Simulation summary

Calculations on PaPuGe$_{2}$O$_{8}$ in #119 with r2SCAN yield an atomic volume of 13.7 Å3/atom.
With r2SCAN, we obtain for Mg$_{4}$Cu$_{3}$Ag in #123 an atomic volume of 15.9 Å3/atom.
Calculations on Ba$_{3}$La$_{3}$Ti$_{4}$NbO$_{18}$ in #160 with r2SCAN yield an atomic volume of 12.9 Å3/atom.
Calculations on LiTiF5 in Immm with r2SCAN yield an atomic volume of 12.9 Å3/atom.
With r2SCAN+U, we obtain for FeV(PO$_{4}$)$_{2}$ in #1 an atomic volume of 11.9 Å3/atom.
Calculations on KNpO$_{2}$(CO$_{3}$) in #194 with r2SCAN yield an atomic volume of 14.2 Å3/atom.
With r2SCAN, we obtain for La$_{3}$Ni$_{2}$Au$_{2}$ in #12 an atomic volume of 23.9 Å3/atom.
Calculations on RaCaCl$_{4}$ in #13 with r2SCAN+rVV10 yield an atomic volume of 31.2 Å3/atom.